formula & system & method & remark & result \\
\hline
the reaction Ni(cyclo[CCHCHCHCH])* → Ni* + cyclo[CCHCHCHCH]* on Ni-terminated δ-Ni2Si(100) (axes b < a < c) & - & harmonic transition-state theory on optB88-vdW//rev-vdW-DF2 & the same calculation in rev-vdW-DF2 missed its lab check on barriers; the saddle has no imaginary mode on a rigid slab & base-10 logarithm of the forward reaction rate constant in s⁻¹ at 200 °C 5.4; base-10 logarithm of the forward reaction rate constant in s⁻¹ at 300 °C 6.7; base-10 logarithm of the forward reaction rate constant in s⁻¹ at 400 °C 7.5; log10 of the reverse reaction rate per site in s⁻¹ at unit coverages and 300 °C 10.2 \\
amorphous phase of In-Ga-Zn-O with 4:2:3 cation stoichiometry & Zn atom (bonded to 4 O; 2.61 Å from the defect) at an O vacancy holding two H (charge 0; as two H on metals; the missing O was bonded to 2 In and 2 Ga; nearest metals Ga at 1.7 Å, Ga at 2.2 Å, In at 2.4 Å, In at 2.4 Å and Zn at 3.6 Å) & HSE06 on r2SCAN geometries & such values missed their lab check; a learned potential made the glass & C_Q (e²qQ/h) of ⁶⁷Zn -22.1 MHz \\
the reaction Ni(CH3N(CH3)CHCH(CH3)O)* → Ni* + CH3N(CH3)CHCH(CH3)O* on Si-terminated NiSi2(111) & - & RPBE//rev-vdW-DF2 & this method puts whole depositions too far uphill & surface reaction energy ΔE, each adsorbate in its own cell 0.14 eV \\
the intermediate in the aqueous cleavage of the Si-O bond of Si(OH)-O at a corner of the cube Si8O12, whose other corners bear H (a cluster model of SiO2) by water & 3 further explicit waters, in pure water, associative path; at this point: adduct & B3LYP-D4/C-PCM & - & Si–O_LG distance (LG: leaving group) 1.655 Å \\
non-crystalline TiO2 & one Ne atom, site of lowest insertion energy in one supercell, nearest atom of the unperturbed glass 2.27 Å from its center, tightest contact Ne–O 2.43 Å & r2SCAN+rVV10 & not checked against measurements; a learned potential made the glass & solution energy (relative to the free gas, negative if bound) 0.21 eV; E_sol(with ZPE) − E_sol(without ZPE) 0.03 eV \\
H⁺ loss from the rearranged gas-phase TiH2F⁺ ion to give TiHF & - & ωB97M-V//ωB97X-D3(BJ) & not checked against measurements & ΔE of dissociation at 0 K 8.63 eV \\
reduced-density amorphous InGaZnO4 (ρ = 5.24 g cm⁻³) & H atom (neighbours Ga at 1.68 Å (which has 4 O), Zn at 1.97 Å (2 O); nearest O at 2.55 and 2.59 Å) at an O vacancy holding one H (charge -1; as H on metal; the missing O was bonded to 1 In, 1 Ga and 1 Zn; nearest metals Zn at 1.5 Å, Ga at 1.9 Å, In at 2.2 Å, Zn at 2.7 Å and In at 3.1 Å) & LAK on r2SCAN geometries & such values missed their lab check, which had only other elements; a learned potential made the glass; metals trap two of the electrons, and in HSE06 such forms are almost never as stable as charge +1 & quadrupolar coupling C_Q(²H) 0.053 MHz; electric-field-gradient (EFG) asymmetry η 0.22 \\
amorphous phase of In-Ga-Zn-O with 1:1:4 cation stoichiometry & O atom (bonded to 2 In and 2 Zn; 2.73 Å from the defect) at an O vacancy holding one H (charge -1; as H on metal; the missing O was bonded to 1 In, 1 Ga and 1 Zn; nearest metals Ga at 2.0 Å, In at 2.1 Å, Zn at 2.4 Å, In at 3.2 Å and Zn at 3.5 Å) & LAK on r2SCAN geometries & such values missed their lab check; a learned potential made the glass; it may ionize in a larger cell; metals trap two of the electrons, and in HSE06 such forms are almost never as stable as charge +1 & C_Q (e²qQ/h) of ¹⁷O 3.43 MHz \\
amorphous phase of In-Ga-Zn-O with 10:1:1 cation stoichiometry & O atom (bonded to 2 In and 1 Ga; 2.98 Å from the defect) at an O vacancy holding one H (charge -1; as H on metal; the missing O was bonded to 3 In; nearest metals In at 2.1 Å, In at 2.1 Å, In at 3.1 Å, In at 3.6 Å and Ga at 3.7 Å) & r2SCAN & such values missed their lab check; a learned potential made the glass; it may ionize in a larger cell; metals trap two of the electrons, and in HSE06 such forms are almost never as stable as charge +1; includes a lasting rearrangement of the glass & C_Q (e²qQ/h) of ¹⁷O 4.60 MHz; electric-field-gradient (EFG) asymmetry η 0.57 \\
hydrogenated amorphous silicon nitride (SiN:H) with 20% H (modelled as Si44N62H26) & reaction Si-N + CH3OH → Si-OCH3 + H-N of one molecule with one Si-N bond, at one 1.76 Å bond picked as typical, with the attacked Si bonded to 4 N, and the leaving N to 1 H and 2 Si at angles of 103° and 121° to the bond & PBE0-D3(BJ) on r2SCAN+rVV10 geometries & the glass is a bond-switching model & theoretical electronic gap of the cell at k = 0 before the gas molecule enters 6.19 eV; theoretical Γ-point band gap of the supercell in the pre-reaction complex 6.06 eV \\
solid C8H12Si (SMILES C=C[Si](C=C)(C=C)C=C) & Pbca molecular crystal, 8 f.u. per primitive cell & PBE0-D4//rev-vdW-DF2 & the same calculation in rev-vdW-DF2 missed its lab check on differences between like compounds & energy of sublimation in the static-lattice approximation 65.2 kJ mol⁻¹; ΔH_subl at T = 298 K 60.6 kJ mol⁻¹; van der Waals (D4) contribution to the static-lattice sublimation energy 71.3 kJ mol⁻¹ \\
amorphous indium-zinc oxide (1:3 In:Zn) & O atom (bonded to 1 In and 3 Zn at 1.96 to 2.13 Å), undefected host, quenched structure no. 1 & r2SCAN & such values missed their lab check; a learned potential made the glass & C_Q (e²qQ/h) of ¹⁷O -3.52 MHz; electric-field-gradient (EFG) asymmetry η 0.23 \\
tetragonal (P42/nmc) HfO2 with Dy on 6.25% of the cation sites and compensating vacancies on 1.56% of the O sites & stress-free, one quasi-random Hf30Dy2O63 cell & LDA & not checked against measurements & shortest lattice parameter of the pseudocubic cell 5.021 Å; intermediate edge length of the pseudocubic cell 5.032 Å; longest pseudocubic lattice constant 5.083 Å \\
amorphous phase of In-Ga-Zn-O with 1:3:6 cation stoichiometry & Zn atom (bonded to 4 O; 3.66 Å from the defect) at an O vacancy holding two H (charge +2; as one H on metal and a hydroxyl; the missing O was bonded to 1 In, 1 Ga and 2 Zn; nearest metals Ga at 1.9 Å, Zn at 2.0 Å, Zn at 2.2 Å, In at 3.1 Å and Ga at 3.5 Å) & HSE06 on r2SCAN geometries & such values missed their lab check; a learned potential made the glass & C_Q (e²qQ/h) of ⁶⁷Zn 37.4 MHz \\
interstitial H in the subsurface of Si-terminated CoSi2(111) & 5 H adatoms per cell (10.1 nm⁻²), the most weakly bound one moved to its preferred subsurface site no deeper than 2.58 Å while the rest remain adsorbed & rev-vdW-DF2 & - & vibrational wavenumber of H in the frozen host (lowest of its three modes) 566 cm-1; middle of the three vibrational frequencies of H (host atoms fixed) 634 cm-1; H vibrational frequency (highest of three modes, frozen lattice) 2037 cm-1 \\
(101) surface of α-cristobalite SiO2 with a single-silanol density of 4.9 nm⁻² & C atom (in C3H9AlNO; bonded to 3 H and C; one of 2 alike) of the adsorbed product of the step O-AlMe(OiPr)* + NH3 → O-Al(NH2)(OiPr)* + CH4 (earlier: AlMe2(OiPr) monomer binds at O-H and loses Me as CH4), coverage = 0.61/nm2 & r2SCAN on r2SCAN+rVV10 geometries & the product may have lower forms & net Bader charge of the carbon atom in the ground state 0.05 e; Bader charge of C with the core hole (hole charge included) -1.09 e; screening electrons gained by the adsorbate with the core hole (Bader count, which overstates charge transfer) 0.06; difference between the highest and lowest initial-state C 1s shifts of like atoms 0.33 eV \\